DFT results

formula, space group, system, method, remark, result
monoclinic SrMoO₃, C2/m, -, r²SCAN+U shifted to the HSE06 gap, -, calculated onset–gap separation (E_onset − E_gap) 0.26 eV; α_dir(589 nm) 21 per μm
orthorhombic TaFeRuIr, Pmmm, -, r²SCAN + SOC, -, local orbital moment on Fe for spin quantisation along the a axis 0.056 Bohr magnetons
monoclinic MgBe₂Te₃, Cc, Beᵢ center, r²SCAN+rVV10 with HSE06 band edges, -, N_unpaired (q = +2) 0.00; N_unpaired (q = +1) 1; N_unpaired (q = 0) 0.00; N_unpaired (q = -1) 1; N_unpaired (q = -2) 0.00
orthorhombic CuMgVO₄, Cmcm, "Si_V center, under the most favorable growth conditions for the defect", r²SCAN with HSE06 band edges, -, "E_f(q = -1, EF = E_VBM) 1.82 eV"
α-quartz BeF₂, -, -, r²SCAN, signs depend on the cell's orientation, Pockels coefficient r11 -0.08 pm/V; Pockels coefficient r41 0.02 pm/V
monoclinic Sr₂Zr₃O₈, C2/m, "Nb_Zr center, Wyck. 4h, x/a = 0, y/b = 0.26, z/c = 0.5, allowed chemical potentials that minimize the defect's E_f", r²SCAN with HSE06 band edges, further charges may be stable, midgap formation energy -1.12 eV
Sr2Sc2Bi2S, I4/mmm, -, r²SCAN, -, mean-field transition temperature TMF 198 K; θCW 198 K; magnon stiffness 642 meV Å²; exchange stiffness constant Aex 1.7 pJ/m
baddeleyite TiO₂, -, "Nb_Ti center, under the most favorable growth conditions for the defect", r²SCAN with HSE06 band edges, further charges may be stable, "E_f(q = +1, EF = E_VBM) -3.02 eV"
rhombohedral Ni(ClO₄)₂, R3̄, evaluated at temperature T = 300 K, r²SCAN+rVV10, -, median group velocity of heat-carrying phonons along the direction of lowest thermal conductivity 1.3 km s⁻¹; median relaxation time τ of the heat carriers in the most thermally resistive direction 4.0 ps
trigonal CuGaTe₂, P3m1, electron transport, HSE06 + SOC, -, thermoelectric power at 900 K and a carrier density of 1e+18 cm⁻³ -56 μV/K; thermoelectric power at 900 K and a carrier density of 1e+19 cm⁻³ -62 μV/K; thermoelectric power at 900 K and a carrier density of 1e+20 cm⁻³ -109 μV/K; thermoelectric power at 900 K and a carrier density of 1e+21 cm⁻³ -110 μV/K
monoclinic Ba₆Sn₂N, P2₁/c, -, r²SCAN, -, magnetic moment per atom 0.00 μB/atom
orthorhombic Ag₄AuSn, Amm2, recoil-free γ-ray resonance absorption by gold-197, r²SCAN, -, quadrupolar splitting for Au 0.30 mm/s; zz component of the Au electric-field-gradient tensor in its principal axis system 2.44 ×10²¹ V/m²; η of the EFG at Au 0.97